- diamond cubic elemental silicon (Fd-3m), germanium–vacancy pair (Ge_Si–Vac_Si), global-minimum configuration found for each charge state: hybrid DFT (HSE06) (remark: it may have changed its form) strain-induced shift in formation energy for the lowest-energy defect orientation, uniaxial stress along [110], +1% strain, q = +1, E_F = E_VBM 8 meV
- zinc-blende SiGe (F-43m), Hg on Si's site, an ordered alloy, in its lowest form at each charge: hybrid DFT (HSE06) (remark: the spin is unsure; it may have changed its form; not checked against measurements) ΔE_form (+1% strain, uniaxial stress ∥ [110], q = 0, most stable orientation) -94 meV
- 3C-carborundum, nickel incorporated on the silicon sublattice, global-minimum configuration found for each charge state: hybrid DFT (HSE06) (remark: it may have changed its form; not checked against measurements) strain-induced shift in formation energy for the lowest-energy defect orientation, uniaxial stress along [110], +1% strain, q = +1, E_F = E_VBM -26 meV
- carbon (Fd-3m), substitutional gold dopant, global-minimum configuration found for each charge state: hybrid DFT (HSE06) (remark: the spin is unsure; it may have changed its form) strain-induced shift in formation energy for the lowest-energy defect orientation, uniaxial stress along [110], +1% strain, q = -1, E_F = E_VBM -593 meV